compound  system  functional  remark  coverage-induced shift of the transition-state energy from its clean-surface value, both relative to the gas phase [eV]
reaction NbCp(CO)4* → Nb(cyclo[CCHCHCHCH])(CO)4* + H* on Si-terminated NbSi2(10-12) precovered with 15.6 Nb per nm²  simulation cell of 2.05 nm² in the surface plane  RPBE//rev-vdW-DF2  the barrier may be too high, as the path starts above the reactants' lowest state; the clean surface was searched harder than the layer; the clean surface's value is doubtful  -5.17
reaction Mo(CO)6* → Mo(CO)5* + CO* on Si-terminated tetragonal MoSi2(112) precovered with 2.4 Cl per nm²  simulation cell of 1.65 nm² in the surface plane  r2SCAN+rVV10//rev-vdW-DF2  the same calculation in rev-vdW-DF2 missed its lab check on clean surfaces' barriers; it binds differently on the clean surface; the clean surface's cell may differ in width  -0.16
transfer of one hydrogen atom from HCOOH* to the surface, leaving HCOO*, on Mo(110) initially covered with 2.3 Cp rings/nm²  simulation cell of 1.75 nm² in the surface plane  RPBE//rev-vdW-DF2  the clean surface's cell may differ in width  0.28
reaction Ir(acac)3* → Ir(acac)2* + acac* on Ir(111) precovered with 3.7 NH per nm²  1.61 nm² cell, acac: acetylacetonate  RPBE//rev-vdW-DF2  the search may have missed a lower arrangement of the layer; the clean surface was searched harder than the layer; it binds differently on the clean surface; the clean surface's value is doubtful  1.82
the reaction Al(CH3)2ClI* → Al(CH3)2Cl* + I* on Al-terminated θ-CuAl2(001) precovered with 8.2 Cl per nm²  1.46 nm² cell  r2SCAN+rVV10//rev-vdW-DF2  the same calculation in rev-vdW-DF2 missed its lab check on clean surfaces' barriers; the surface itself rearranges; the layer rearranges into a higher form than its reference, and a lower one may exist; only an estimate, as no saddle converged; it binds differently on the clean surface  1.93
transfer of one hydrogen atom from N2H4* to the surface, leaving NH2NH*, on Ru(0001) initially covered with 1.3 Cp rings/nm²  simulation cell of 1.59 nm² in the surface plane  RPBE//rev-vdW-DF2  the clean surface's cell may differ in width  0.30
SiClF(ads) → SiCl(ads) + F(ads) on TiSi2(111) (C54 phase, Si termination, Si precoverage 17.6 nm⁻²)  simulation cell of 1.36 nm² in the surface plane  r2SCAN+rVV10//rev-vdW-DF2  the same calculation in rev-vdW-DF2 missed its lab check on clean surfaces' barriers; the layer has a lower arrangement that the search missed; the surface itself rearranges; the layer rearranges into a lower form than its reference; the search may have missed a lower arrangement of the layer  -0.71
reaction RhCp(CO)2* → RhCp(CO)* + CO* on Rh(111) precovered with 1.3 (Cp) per nm²  simulation cell of 1.57 nm² in the surface plane  RPBE//rev-vdW-DF2  the clean surface's value is doubtful  0.15
reaction Ni(CO)4* → Ni(CO)3* + CO* on Al/Ni-terminated NiAl(110) precovered with 5.3 CH3 per nm²  simulation cell of 0.94 nm² in the surface plane  optB88-vdW//rev-vdW-DF2  the same calculation in rev-vdW-DF2 missed its lab check on clean surfaces' barriers; counts from the reactant's rearranged layer; the top may be too high, as its layer is in a higher form than the reactant's; it binds differently on the clean surface  -0.02
transfer of one chlorine atom from Si2Cl6* to the surface, leaving SiCl2SiCl3*, on Ni/Si-terminated NiSi(111) with Si preadsorbed at an areal density of 2.6 nm⁻²  simulation cell of 1.16 nm² in the surface plane  RPBE//rev-vdW-DF2  it binds differently on the clean surface  -0.11